Calculated properties

CaBi<sub>2</sub> (space group Cmcm), (001) facet, 11.3 Å film by PBEsol => work function Φ 3.83 eV